Simulation summary

Li2TlAs (Fm-3m); DFT (LDA) (remark: without LO-TO splitting); maximum zone-center phonon frequency (no LO-TO splitting): 275 cm^-1
Ga3InAs4 (Pmm2), biaxially strained by +1% in the (010) plane, cell otherwise fixed; HISS (remark: without LO-TO splitting); maximum zone-center phonon frequency (no LO-TO splitting): 271 cm^-1